Computed values

Formula	Space group	Theory	Remark	Bulk modulus [GPa]
Sn2SiGe3	I-4m2	PET-OMat-S (machine-learned potential)	-	51
Ti3Au3Zn3Al2Ga	P-1	DFT (r2SCAN)	-	134
CaMg2Rh	Pnma	PET-MAD-S 1.6 (machine-learned potential)	-	54
Ta$_4$CoAl	P4/mcc, no. 124	MACE-MPA-0 (machine-learned potential)	-	218
Ta$_6$MoW$_4$Co	Imm2, no. 44	PET-OMat-S (machine-learned potential)	-	228
V$_2$Pd$_3$	I4/mmm, no. 139	DFT-PBEsol	-	216
Hf$_3$N	P6$_3$22, no. 182	DFT (r2SCAN)	-	168
Mg$_2$MnNi$_3$	P6$_3$/mmc, no. 194	DFT (r2SCAN)	-	118
Mg4IrRh3	R-3m	DFT-PBEsol	-	135
Mn$_2$GeI$_6$	P$\bar{3}$1m, no. 162	rVV10	not the ground state	21
AgAu$_5$In$_4$Sb$_4$	P$\bar{1}$, no. 2	SevenNet-l3i5 (machine-learned potential)	-	57
ScNiLiAl	Imm2	DFT (r2SCAN)	-	94
SrAl$_2$O$_4$	C2, no. 5	DFT (r2SCAN)	-	86
PtPdNi2	R3m	EAM (force field)	-	175
Ni2ZrGe2	I4/mmm	PET-OMat-S (machine-learned potential)	-	153
SrLa$_2$Sn$_2$	P4/mbm, no. 127	MACE-MPA-0 (machine-learned potential)	-	37